Simulation summary

Compound	System	Theory	Change in harmonic vibrational frequency on ¹⁵N labelling of the ¹⁴N atom of the defect [cm^-1]	¹²C→¹³C isotope shift of the harmonic frequency for the defect's C atom [cm^-1]
diamond cubic elemental silicon	N on a lattice site adjacent to interstitial C, charge -1, C1 symmetry, local vibrational mode: the 2nd highest of 5	r²SCAN	-16.8	-1.1